formula, symmetry, system, method, remark, result
α-quartz SiO2, P3221, "Se on O's site, net spin 1 μB at charge +1 and 0 μB at charge 0", HISS, this method missed its lab check, (+/0) level relative to the valence band maximum 2.77 eV; (+/0) level's depth below the conduction band minimum 6.21 eV
BI* on Cu(111), -, -, optB88-vdW//rev-vdW-DF2, the same calculation in rev-vdW-DF2 missed its lab check, "formation energy E_f with respect to gaseous BH3, HI and H2 -1.09 eV"